First-principles data

* Si vacancy near the interface of SiO2 on Si(001) under 1.5% biaxial compression, 2.1 Å on the Si side of interface 1, site bonded to 4 Si atoms: DFT-HSE06 (remark: one site in one model; this method missed its lab check) defect level for the vertical transition from charge +1 to 0, measured from the silicon valence band edge 0.69 eV, structural relaxation energy after vertical charging, q = +1 to q = 0 0.32 eV, defect level for the vertical transition from charge 0 to +1, measured from the silicon valence band edge 0.09 eV, structural relaxation energy after vertical charging, q = 0 to q = +1 0.28 eV, mass-weighted atomic displacement on charge capture or emission, ΔQ (+1/0) 2.7 amu^½ Å